Simulation summary

HfZrS$_2$Se$_2$, 2D form, +0.75% equibiaxial in-plane strain
functional: PBE0@PBE
calculated E$_g$: 2.4 eV